Simulation summary

Compound & System & Theory & Remark & Mean Bader charge of the interlayer's F atoms [e] & Shortest F-Si distance [Å] & Shortest F-V distance [Å] \\
\hline
(0001)-oriented VSi2–F–VSi2 sandwich with C40-structure leads and 7 interlayer atoms per nm² & lower layer first, close-packed rows parallel & DFT (r2SCAN) & an idealized interface; a lower structure may exist & -0.81 & 1.67 & 1.93 \\